* Ag2Ga2S3Te [C2, #5]: HSE06 hybrid DFT calculated minimum vertical band gap 1.902 eV
* Sr4Mg2BiAsSb2 [Pm], on the lattice of Ba4Mg2BiAsSb2: HSE12s calculated minimum vertical band gap 1.325 eV
* α-SnS [Pnma], at 3 GPa: r2SCAN50 calculated minimum vertical band gap 3.114 eV [measured: SnS (orthorhombic, Pnma) at ambient pressure: smallest direct gap 1.3 eV (approximate)]
* In2ZnGeN4 [Pm, #6], in the In2ZnSnN4 lattice: HISS calculated minimum vertical band gap 1.633 eV
* Rb2SnCl2Br4 [C2/m, #12]: HISS calculated minimum vertical band gap 3.179 eV
* NaCaCdSb [F-43m, #216]: HSEsol calculated minimum vertical band gap 0.272 eV
* Cu2ZnGeTe4 [I-4, #82]: HSE06 hybrid DFT calculated minimum vertical band gap 0.740 eV
* H3SBr [R3m], -3% uniaxial strain along [1-100]: HSE06+D3 calculated minimum vertical band gap 5.779 eV, total energy per atom referenced to zero strain 0.694 meV atom⁻¹, uniaxial tensile stress (negative in compression) -0.477 GPa
* AlGe2Sb [I-42d, #122], +1.6% isotropic strain within the (001) plane: LAK calculated minimum vertical band gap 0.293 eV
* CdHg2ZnTe4 [I-4, #82]: CAM-B3LYP calculated minimum vertical band gap 2.972 eV
* MgLa2TiO6 [C2/m, #12]: HISS calculated minimum vertical band gap 5.770 eV
* TiPd2O6 [P-31m, #162], in the ZrPd2O6 lattice: HSE06 hybrid DFT calculated minimum vertical band gap 2.120 eV
* NaCu3Se2 [P-3m1, #164]: evGW@r2SCAN calculated minimum vertical band gap 1.663 eV
* LiCa2PSe [P4/mmm, #123]: DD-r2SCANH calculated minimum vertical band gap 2.597 eV
* RbIF6 [R-3], on the lattice of CsIF6: HLE16 calculated minimum vertical band gap 4.464 eV
* OsSi4Sb4 [P1, #1]: PBE0+SOC calculated minimum vertical band gap 2.142 eV